{"formula": "ZnHg₂PbTe₄", "sg": "P4̄m2", "xc": "r2SCAN", "computed smallest direct gap [eV]": 0.867}